Simulation summary

Q: What does DFT-r2SCAN give for chalcopyrite BeSiN2 in I-42d (temperature: 300)?
A: The lattice thermal conductivity along c at 300 K by the Boltzmann equation in r2SCAN is 204.78 W/(m K).

Q: What does DFT-r2SCAN give for calcite-type GaBO3 in R-3c (temperature: 300)?
A: The lattice thermal conductivity along c at 300 K by the Boltzmann equation in r2SCAN is 17.50 W/(m K).

Q: What does DFT-r2SCAN give for MgSi(BO3)2 in R-3, No. 148 (temperature: 300)?
A: The lattice thermal conductivity along c at 300 K by the Boltzmann equation in r2SCAN is 16.72 W/(m K).

Task: estimate the DFT-r2SCAN result for BeAl2SiN4 in I-4 (temperature: 300).
Answer: lattice thermal conductivity along c at 300 K by the Boltzmann equation in r2SCAN 124.29 W/(m K)

Task: estimate the DFT-r2SCAN result for BeGe2Si3As2 in P-4m2 (temperature: 300).
Answer: lattice thermal conductivity along c at 300 K by the Boltzmann equation in r2SCAN 70.45 W/(m K) and rise in the lattice thermal conductivity in r2SCAN at 300 K with one isotope of each element 21.8 %

Q: What does DFT-r2SCAN give for Ba2Pb3O8 in C2/m, No. 12 (temperature: 300)?
A: The lattice thermal conductivity along c at 300 K by the Boltzmann equation in r2SCAN is 5.44 W/(m K).

Q: What does r²SCAN+rVV10 give for TaOBr2 in Pmmn, No. 59 (temperature: 300)?
A: The lattice thermal conductivity along c at 300 K by the Boltzmann equation in r2SCAN is 11.13 W/(m K).

Task: estimate the DFT-r2SCAN result for ZnInAl3As4Se in R3m, No. 160 (temperature: 300).
Answer: lattice thermal conductivity along c at 300 K by the Boltzmann equation in r2SCAN 9.09 W/(m K)

Task: estimate the DFT-r2SCAN result for MgAl2SiN4 in I-42m, No. 121 (temperature: 300, grain: 20).
Answer: lattice thermal conductivity along c at 300 K by the Boltzmann equation in r2SCAN 119.03 W/(m K)

Q: What does DFT-r2SCAN give for AlBN2 in I-42d, No. 122 (temperature: 300, grain: 20)?
A: The lattice thermal conductivity along c at 300 K by the Boltzmann equation in r2SCAN is 99.39 W/(m K).

Task: estimate the r²SCAN+rVV10 result for Ag2CdGeTe4 in I-4, No. 82 (temperature: 300).
Answer: lattice thermal conductivity along c at 300 K by the Boltzmann equation in r2SCAN 0.73 W/(m K)

Q: What does DFT-r2SCAN give for spinel magnesium orthogermanate (temperature: 300)?
A: The lattice thermal conductivity along c at 300 K by the Boltzmann equation in r2SCAN is 34.37 W/(m K).